With r2SCAN meta-GGA, we obtain for MnRuNi2Al4 [P4/mmm] a net moment of 0.34 μB per atom. Calculations on tetragonal EuHCl [P4/nmm] with HSE06 hybrid DFT yield a net moment of 2.33 μB per atom. With DFT (PBEsol), we obtain for cubic TiMnCo4 [F-43m] (+3% biaxial strain in the (001) plane) a net moment of 1.37 μB per atom. Calculations on monoclinic Li2NiPbO4 [P2/m] with DFT (PBEsol) yield a net moment of 0.25 μB per atom. With WC, we obtain for hexagonal Fe3AlSn2 [P6/mmm] a net moment of 0.82 μB per atom. Calculations on hexagonal La3FeInS7 [P63] with DFT (PBEsol) (remark: not the ground state) yield a net moment of 0.33 μB per atom. Calculations on CrS2 [P-3m1] with DFT-LDA yield a net moment of 0.69 μB per atom. With r2SCAN meta-GGA, we obtain for hexagonal Zr2Cr2AlC3 [P63/mmc] a net moment of 0.49 μB per atom. With DFT (PBEsol), we obtain for RuInO4 [P21/c] a net moment of 0.15 μB per atom. With OFR2, we obtain for NiAg2Cu4 [R3m] (at 15 GPa) a net moment of 0.00 μB per atom. With DFT (PBEsol), we obtain for tetragonal Bi2RuFeO6 [P4/mmm] (at 5 GPa) a net moment of 0.54 μB per atom. Calculations on trigonal Co3Pt2 [P-3m1] (+1.5% biaxial strain in the (0001) plane) with SOGGA11 yield a net moment of 1.11 μB per atom. With MS-B86bl, we obtain for Co3AgAl4 [Im-3m] a net moment of 0.31 μB per atom. Calculations on tetragonal VFe [P4/mmm] with r2SCAN meta-GGA (remark: doubtful) yield a net moment of 0.41 μB per atom. Experiment gives VFe (CuZn type, Pm-3m) a saturation moment per atom of 0.49 μB (0 K, ordered state). With HSE06 hybrid DFT, we obtain for a freestanding sheet of CoI2 a net moment of 1.00 μB per atom. With HSEsol, we obtain for rhombohedral NdAlH6 [R-3m] (remark: not the ground state) a net moment of 0.38 μB per atom. With HSE06 hybrid DFT, we obtain for MgAgAs-type ErNiSb (-1% biaxial strain in the (110) plane) a net moment of 1.00 μB per atom. Calculations on Rb3CrTe4 [I-43m] (-1.5% biaxial strain in the (001) plane) with HSE12s yield a net moment of 0.12 μB per atom. With r2SCAN meta-GGA, we obtain for tetragonal NbIrCoAl [P42/mmc] a net moment of 0.49 μB per atom. Calculations on hexagonal Mo3InO9 [P6mm] (+1.2% uniaxial strain along [0001]) with r²SCAN-L yield a net moment of 0.08 μB per atom. With HSE12s, we obtain for trigonal HfTiVS6 [P3m1] (on the lattice of HfTiVSe6) a net moment of 0.11 μB per atom. Calculations on U2Rh2Ga [P4/mbm] with PBEsol+SOC (remark: doubtful) yield a net moment of 0.33 μB per atom. With WC, we obtain for MnFeB8 [P2/m] a net moment of 0.05 μB per atom. Calculations on trigonal TiWAl10 [P312] (+0.5% biaxial strain in the (0001) plane) with r2SCAN meta-GGA (remark: doubtful) yield a net moment of 0.10 μB per atom.